{"compound": "bare diamond(100), with symmetric dimers (2×1)", "system": "O atom (in C2H3O2; bonded to C, and to C of the surface; one of 2 alike) of reacted acetic acid (split into C2H3O2 (on C) and H (on C)), coverage 0.99 per nm²", "method": "PBEsol ΔSCF on r²SCAN+rVV10 geometries", "remark": "not checked against measurements; other products may be lower", "EB(O 1s) − EB(O 1s, O bonded to C in AcOH gas) [eV]": -0.65}
{"compound": "gaseous Ni(CO)2(NCMe)", "system": "name: (acetonitrile)dicarbonylnickel", "method": "CCSD(T)//ωB97X-D3(BJ)", "remark": "not checked against measurements; a large triples correction", "IE_v [eV]": 8.46, "adiabatic ionization energy (AIE) including structural rearrangement of the cation [eV]": 6.87}